{"compound": "CoI3", "space_group": "No. 148", "system": "freestanding sheet, 3-layer-thick film", "method": "rVV10", "electron affinity [eV]": 4.9}
{"compound": "AuGaSe2", "space_group": "P42/m", "system": "(101) surface, 4.4 Å film", "method": "HSE", "electron affinity [eV]": 3.1}
{"compound": "ordered Cd0.4Zn0.6Se", "space_group": "No. 160", "system": "(11-20) face, 6.1 Å slab", "method": "WC", "electron affinity [eV]": 3.9}
{"compound": "CrAgSrTe3", "space_group": "No. 11", "system": "(0 1 0) face, 8.4 Å slab", "method": "r²SCAN", "electron affinity [eV]": 4.5}
{"compound": "KCl2", "space_group": "No. 12", "system": "(0 1 0) face, 4.3 Å slab", "method": "HSE12", "electron affinity [eV]": 2.7}
{"compound": "orthorhombic YLaO3", "system": "(0 0 1) face, 11.7 Å slab", "method": "HISS", "electron affinity [eV]": 1.4}
{"compound": "Hf3TiS4Se4", "system": "sheet", "method": "LDA", "electron affinity [eV]": 5.6}
{"compound": "V2InYO8", "space_group": "No. 119", "system": "(1 0 0) face, 7.0 Å slab", "method": "r²SCAN", "electron affinity [eV]": 4.6}
{"compound": "InSb3S6", "space_group": "No. 36", "system": "freestanding sheet, 2-layer-thick film", "method": "rVV10", "electron affinity [eV]": 4.7}
{"compound": "ordered ZrSe0.5Te1.5", "system": "freestanding sheet", "method": "OFR2", "electron affinity [eV]": 4.9}
{"compound": "ZnAg2SiO4", "space_group": "No. 82", "system": "(1 0 0) face, 7.4 Å slab", "method": "LDA", "electron affinity [eV]": 5.8}
{"compound": "ordered Cd0.5Zn0.5S0.75Se0.25", "space_group": "No. 160", "system": "(11-20) face, 8.0 Å slab", "method": "HISS", "electron affinity [eV]": 3.7}
{"compound": "BaTeO4", "space_group": "P21/c", "system": "(001) surface, 6.8 Å film", "method": "PBEsol+D3(BJ)", "electron affinity [eV]": 2.7}
{"compound": "SnAg2Te3", "space_group": "No. 36", "system": "(1 0 0) face, 6.7 Å slab", "method": "r²SCAN", "electron affinity [eV]": 4.4}
{"compound": "SnCsSbBr6", "space_group": "No. 149", "system": "(11-20) face, 11.2 Å slab", "method": "r²SCAN", "electron affinity [eV]": 4.0}
{"compound": "SnBr2", "space_group": "P-3m1", "system": "sheet, 2 layers", "method": "rev-vdW-DF2", "electron affinity [eV]": 4.5}